{"formula": "cubic Au3Ta", "sg": "Pm-3m, #221", "xc": "r2SCAN", "Fermi velocity (RMS average) [10⁵ m/s]": 2.03, "a-axis plasma energy ħω_p [eV]": 2.46, "plasma frequency along the b axis [eV]": 2.46, "plasma frequency for light polarized along c [eV]": 2.46}
{"formula": "cubic TlHgCa2", "sg": "Fm-3m, #225", "xc": "r2SCAN", "Fermi velocity (RMS average) [10⁵ m/s]": 8.94, "a-axis plasma energy ħω_p [eV]": 6.20, "plasma frequency along the b axis [eV]": 6.20, "plasma frequency for light polarized along c [eV]": 6.20}
{"formula": "orthorhombic HfSc4N5", "sg": "Immm, #71", "xc": "r2SCAN", "Fermi velocity (RMS average) [10⁵ m/s]": 7.93, "a-axis plasma energy ħω_p [eV]": 4.50, "plasma frequency along the b axis [eV]": 4.72, "plasma frequency for light polarized along c [eV]": 4.02}
{"formula": "orthorhombic TaSc3N4", "sg": "Cmmm, #65", "xc": "r2SCAN", "Fermi velocity (RMS average) [10⁵ m/s]": 7.61, "a-axis plasma energy ħω_p [eV]": 5.15, "plasma frequency along the b axis [eV]": 5.81, "plasma frequency for light polarized along c [eV]": 5.57}
{"formula": "cubic Pd4RbSb12", "sg": "Im-3, #204", "xc": "r2SCAN", "Fermi velocity (RMS average) [10⁵ m/s]": 4.55, "a-axis plasma energy ħω_p [eV]": 3.55, "plasma frequency along the b axis [eV]": 3.55, "plasma frequency for light polarized along c [eV]": 3.55}
{"formula": "orthorhombic Bi4Ba3Li4", "sg": "Immm, #71", "xc": "r2SCAN", "Fermi velocity (RMS average) [10⁵ m/s]": 3.66}
{"formula": "cubic Ag3Sb", "sg": "Fm-3m, #225", "xc": "r2SCAN", "Fermi velocity (RMS average) [10⁵ m/s]": 6.41, "a-axis plasma energy ħω_p [eV]": 3.55, "plasma frequency along the b axis [eV]": 3.55, "plasma frequency for light polarized along c [eV]": 3.55}
{"formula": "orthorhombic Bi3SrO7", "sg": "Pnma, #62", "xc": "r2SCAN", "Fermi velocity (RMS average) [10⁵ m/s]": 2.19, "a-axis plasma energy ħω_p [eV]": 0.28, "plasma frequency along the b axis [eV]": 1.91, "plasma frequency for light polarized along c [eV]": 1.49}
{"formula": "monoclinic Ir4Si5", "sg": "P21/m, #11", "xc": "r2SCAN", "Fermi velocity (RMS average) [10⁵ m/s]": 7.10, "a-axis plasma energy ħω_p [eV]": 2.70, "plasma frequency along the b axis [eV]": 5.06, "plasma frequency for light polarized along c [eV]": 2.10}
{"formula": "tetragonal Ag3Sc2", "sg": "I4/mmm, #139", "xc": "r2SCAN", "Fermi velocity (RMS average) [10⁵ m/s]": 4.58, "a-axis plasma energy ħω_p [eV]": 4.30, "plasma frequency along the b axis [eV]": 4.30, "plasma frequency for light polarized along c [eV]": 4.09}
{"formula": "rhombohedral Al4Ti2C5", "sg": "R-3m, #166", "xc": "r2SCAN", "Fermi velocity (RMS average) [10⁵ m/s]": 3.91, "a-axis plasma energy ħω_p [eV]": 3.11, "plasma frequency along the b axis [eV]": 3.11, "plasma frequency for light polarized along c [eV]": 0.77}
{"formula": "trigonal Sn6MgBa2", "sg": "P-3m1, #164", "xc": "r2SCAN", "Fermi velocity (RMS average) [10⁵ m/s]": 7.64, "a-axis plasma energy ħω_p [eV]": 5.14, "plasma frequency along the b axis [eV]": 5.14, "plasma frequency for light polarized along c [eV]": 2.55}
{"formula": "hexagonal FeHfGe", "sg": "P-62m, #189", "xc": "r2SCAN", "Fermi velocity (RMS average) [10⁵ m/s]": 2.69, "a-axis plasma energy ħω_p [eV]": 1.97, "plasma frequency along the b axis [eV]": 1.97, "plasma frequency for light polarized along c [eV]": 2.80}
{"formula": "LiAu3", "sg": "Pm-3m", "xc": "r2SCAN", "Fermi velocity (RMS average) [10⁵ m/s]": 9.46, "a-axis plasma energy ħω_p [eV]": 6.65, "plasma frequency along the b axis [eV]": 6.65, "plasma frequency for light polarized along c [eV]": 6.65}
{"formula": "hexagonal Cu4Hf3Si2", "sg": "P-62m, #189", "xc": "r2SCAN", "Fermi velocity (RMS average) [10⁵ m/s]": 3.14, "a-axis plasma energy ħω_p [eV]": 2.45, "plasma frequency along the b axis [eV]": 2.45, "plasma frequency for light polarized along c [eV]": 2.51}
{"formula": "A15 SnMo3", "xc": "r2SCAN", "Fermi velocity (RMS average) [10⁵ m/s]": 5.65}
{"formula": "monoclinic Hf2S3", "sg": "C2/m, #12", "xc": "r2SCAN", "Fermi velocity (RMS average) [10⁵ m/s]": 5.79, "a-axis plasma energy ħω_p [eV]": 4.13, "plasma frequency along the b axis [eV]": 4.54, "plasma frequency for light polarized along c [eV]": 3.48}
{"formula": "orthorhombic WTaB2", "sg": "Amm2, #38", "xc": "r2SCAN", "Fermi velocity (RMS average) [10⁵ m/s]": 7.13, "a-axis plasma energy ħω_p [eV]": 6.57, "plasma frequency along the b axis [eV]": 5.58, "plasma frequency for light polarized along c [eV]": 6.85}
{"formula": "orthorhombic Pt3Ti2", "sg": "Cmcm, #63", "xc": "r2SCAN", "Fermi velocity (RMS average) [10⁵ m/s]": 3.51, "a-axis plasma energy ħω_p [eV]": 3.01, "plasma frequency along the b axis [eV]": 3.40, "plasma frequency for light polarized along c [eV]": 3.77}
{"formula": "hexagonal SnRuMg2", "sg": "P63/mmc, #194", "xc": "r2SCAN", "Fermi velocity (RMS average) [10⁵ m/s]": 5.13}
{"formula": "L12 Au3Ag", "sg": "Pm-3m, #221", "xc": "r2SCAN", "Fermi velocity (RMS average) [10⁵ m/s]": 13.56, "a-axis plasma energy ħω_p [eV]": 8.53, "plasma frequency along the b axis [eV]": 8.53, "plasma frequency for light polarized along c [eV]": 8.53}
{"formula": "NaTl-type AlLi", "xc": "r2SCAN", "Fermi velocity (RMS average) [10⁵ m/s]": 4.96, "a-axis plasma energy ħω_p [eV]": 2.64, "plasma frequency along the b axis [eV]": 2.64, "plasma frequency for light polarized along c [eV]": 2.64}
{"formula": "cubic Ru2NbSc", "sg": "Fm-3m, #225", "xc": "r2SCAN", "Fermi velocity (RMS average) [10⁵ m/s]": 6.35, "a-axis plasma energy ħω_p [eV]": 2.82, "plasma frequency along the b axis [eV]": 2.82, "plasma frequency for light polarized along c [eV]": 2.82}
{"formula": "Sr3Si4", "sg": "Immm", "xc": "r2SCAN", "Fermi velocity (RMS average) [10⁵ m/s]": 4.22, "a-axis plasma energy ħω_p [eV]": 4.40, "plasma frequency along the b axis [eV]": 2.05, "plasma frequency for light polarized along c [eV]": 2.14}